{"compound": "perovskite compound KTaO₃", "system": "Amm2 phase, (001) film biaxially strained by +2%, pseudocubic setting with a ≤ b", "method": "PBEsol", "remark": "not checked against measurements", "mean polar displacement Δ_Ta along a [Å]": 0.105, "mean Ta polar displacement along the b axis [Å]": 0.104, "polar displacement parallel to c averaged over tantalum sites [Å]": 0.000}